crystal  system  functional  remark  imaginary vibrational frequency of F in the fixed host, lowest of three modes [1/cm]  F local vibrational mode (LVM) frequency (middle of three, fixed host) [1/cm]  ν_max of the three F modes (host fixed) [1/cm]
single F atom inserted into amorphous Ta4N  highest transition state along the easiest infinite diffusion path in a single cell, Ta neighbor distances 1.99/2.02/2.07 Å  r2SCAN  a learned potential made the glass  160  445  647